Simulation summary

At the DFT (PBEsol) level, the (010) surface plane of rubidium vanadium chloride RbVCl6 (C2/m) (thickness t = 10.3 Å) shows a calculated band gap Eg of 0.86 eV.
According to r2SCAN meta-GGA, In3Ga2As2Sb3 (I-4m2) has a V/N of 29.9 A^3/atom.
At the rVV10 level, a 2D sheet of SbSeO (C2) (N = 4 layers) shows a cleavage energy Ecl of 0.54 J/m².
According to DFT (PBEsol), Co3PdNi2 (P3m1) has a formation energy of 0.08 eV atom⁻¹.
According to r2SCAN meta-GGA, the (010) surface plane of titanium iron arsenide Ti4Fe2As3 (Amm2) (thickness t = 11.1 Å) (remark: doubtful) has a workfunction of 3.83 eV.
According to rev-vdW-DF2, the (11-20) surface plane of gold antimonide AuSb (R-3m) (thickness t = 6.1 Å) has a density of electronic states g(E) within roughly 0.2 eV on either side of the Fermi level of 0.607 states/eV per atom.
At the r²SCAN+SOC level, the (11-20) In2Al2N3P surface (P3m1) (thickness t = 8.5 Å) shows a conduction band minimum below the vacuum level of 4.11 eV.
At the r²SCAN+D3(BJ) level, HfZr2S3Se3 (Cm) shows a formation energy of -1.72 eV atom⁻¹.
At the DFT (PBEsol) level, Ge substituting for Si in ScZr4TiSi4 (P4/m) (1 in 16) shows a substitutional energy of 0.13 eV.
At the DFT (PBEsol) level, the (010) surface of Cu2ZnSiSSe3 (Cm) (15.4 Å film) shows a conduction band minimum below the vacuum level of 4.25 eV.
According to r²SCAN-L, Mg2Au3Ag2Hg2 (Cm) (remark: doubtful: it includes the strain energy of another functional's geometry) has a formation energy of -0.16 eV atom⁻¹.
At the PBEsol+DMFT level, the (001) surface plane of titanium nickel phosphide TiNi4P2 (P42/mnm) (thickness t = 3.5 Å) shows a calculated band gap Eg of 0.00 eV.
According to DFT (PBEsol), the (001) surface plane of ZrIr intermetallic (Cmcm) (thickness t = 8.6 Å) has a density of electronic states g(E) within roughly 0.2 eV on either side of the Fermi level of 0.763 states/eV per atom.
At the HSE06 hybrid DFT level, a neutral xenon interstitial in La3Rh2Pt7 intermetallic (C2/m) (36-atom cell, chemical potentials of the pure elements) (remark: doubtful: it includes the strain energy of another functional's geometry) shows an energy of formation of 8.03 eV.
According to DFT (PBEsol), a lanthanum atom occupying an yttrium lattice site in MgY2Ag5 intermetallic (I4/mmm) (1-in-8 replacement) has a substitutional energy of 0.43 eV.
At the DFT (PBEsol) level, Mg7CdSi4 (P-43m) shows a mixing energy relative to Mg2Si and Cd2Si in the Fm-3m structure of -7.107 meV per atom.
According to DFT (PBEsol), Li5PbNb2O8 (P2) (close pair) (remark: doubtful: a label or description may not fit the structure that was computed) has an energy of the pair relative to the two isolated defects of -2.333 eV.
According to PBEsol+DMFT, the sodium ruthenium oxide NaRuO3 (C2/m) has a max. long-lived d moment (PM state) of 0.373 μ_B, a highest instantaneous on-site magnetic moment of the d electrons of 1.724 μ_B and a ratio of the quasiparticle effective mass to the band mass of 1.403.
According to DFT (PBEsol), GdTlSe2 (R-3m) has an a-axis length of 4.149 Å, a cell length c of 22.77 Å, a crystal density of 7.624 g cm⁻³, a mean nearest-neighbour (NN) spacing of 2.970 Å and a minimum nearest-neighbour distance of 2.875 Å. When it is measured, a = 4.23, c = 23.13 Å (α-NaFeO2 type). When GdTlSe2 (monoclinic) is measured, the density is 7.13 g/cm³ (X-ray).
At the r2SCAN meta-GGA level, the (100) PbFCl-type HoSF surface (thickness t = 5.6 Å) (remark: doubtful: the cell isn't fully relaxed) shows a valence band maximum below the vacuum level of 5.51 eV.
According to MVS, B2CS (I-42d) has a harmonic mean of the directional hole effective masses of 0.314 m_e.
At the BLYP level, the (10-10) surface plane of LaScPd2Ga2 intermetallic (P-3m1) (thickness t = 3.8 Å) (remark: doubtful: it includes the strain energy of another functional's geometry) shows a γ_surf of 0.93 J/m².
According to HSE06 hybrid DFT, the (110) surface plane of Ca3Mg2Ag intermetallic (P4/mmm) (thickness t = 7.9 Å) has a density of electronic states g(E) within roughly 0.2 eV on either side of the Fermi level of 0.643 states/eV per atom.
According to HSE06 hybrid DFT, Cs3Bi3S3TeSe2 (Cm) (remark: doubtful) has a harmonic mean of the directional hole effective masses of 0.779 m_e.
At the PET-OMat-S (machine-learned potential) level, Y2MnAsO8 (I-4m2) shows a C44 of 57.26 GPa, a polycrystalline Poisson's ratio ν (Hill average) of 0.308, a longitudinal sound speed in the polycrystalline material of 6.529 km/s, a polycrystalline transverse sound velocity of 3.436 km/s and a Debye characteristic temperature from elastic data of 480.6 K.
According to r2SCAN meta-GGA, a neutral vacant indium site in BaAuZnIn intermetallic (R3m) (periodic cell with 32 atoms) has an average outward breathing displacement of the defect's nearest neighbours of -0.052 Å and a largest atomic shift in the host crystal of 0.229 Å.
At the HSE06 hybrid DFT level, the (010) Sr2ZnNAs surface (P21/m) (thickness t = 8.0 Å) shows a calculated minimum vertical band gap of 1.502 eV.
According to OFR2, La2YSc intermetallic (Cm) has a density of electronic states g(E) within roughly 0.4 eV on either side of the Fermi level of 1.452 states/eV per atom.
At the PET-MAD-S 1.6+D3(BJ) (machine-learned potential) level, AlIn5Ga2Te2Se6 (Pm) shows a formation energy of -0.60 eV atom⁻¹.
At the HSE06 hybrid DFT level, a neutral La vacancy (site 3 of 3) in La5Y3Sb8 (R-3m) (32-atom cell) shows a calculated HOMO-LUMO gap of 0.000 eV.
According to r2SCAN meta-GGA, SnGeSi14C4 (Pm) has a formation energy of 0.31 eV atom⁻¹.
According to r2SCAN meta-GGA, the (100) surface plane of iron cobalt germanide Fe5Co4Ge (C2/m) (thickness t = 17.2 Å) has a density of electronic states g(E) within roughly 0.2 eV on either side of the Fermi level of 0.402 states/eV per atom, a near-EF spin polarization of -31.42 % and a largest on-site spin moment of 3.177 μ_B.